Calculated properties

HSE06+D3(BJ) run on trigonal Hf3SSeTe4 (P3m1), under 6 GPa pressure finished: theoretical bandgap = 0.00 eV
MS-B86bl run on Sc2S (P63mc) finished: electronic density of states near the Fermi level (within about 0.2 eV) = 0.938 states/eV per atom
DFT-r2SCAN run on trigonal In5AlP3Sb3 (P3m1) finished: ρ = 4.994 g/cm3, avg. NN distance rNN = 2.584 Å, unit cell dimension a = 4.359 Å, unit-cell edge length c = 21.40 Å, average distance from the Al site to its 4 nearest neighbors = 2.594 Å
r²SCAN+D3(BJ) run on trigonal BiS (P-3m1) finished: volume per atom = 27.6 Å³ per atom
rSCAN run on orthorhombic Ba2TiOS3 (Immm) (remark: doubtful: it includes the strain energy of another functional's geometry) finished: formation energy per atom = -2.36 eV atom⁻¹
HSEsol run on hexagonal Fe6BSi2 (P-62m) finished: volume per atom = 10.6 Å³ per atom
r²SCAN+D3(BJ) run on CIn4Cl6O (R3m), at 1 GPa (remark: doubtful) finished: harmonic average of the effective mass of holes over crystal directions = 1.127 m_0
DFT-HSE06 run on Nb2TaC2 (C2/c) finished: Debye temperature from elastic constants = 544.7 K
DFT-PBEsol run on monoclinic AlIn3Ga4As6Sb2 (Pm) finished: formation energy per atom = -0.21 eV atom⁻¹
SOGGA11 run on triclinic MnZnF4 (P-1) (remark: not the ground state) finished: net magnetic moment μ = 0.83 μB per atom
DFT-HSE06 run on rhombohedral PbHg3Te4 (R3m) finished: theoretical minimum direct band gap = 0.621 eV
DFT-PBEsol run on Co6Zn3Al2Ga (Cmmm) (remark: without LO-TO splitting) finished: top zone-centre optical mode = 372 cm-1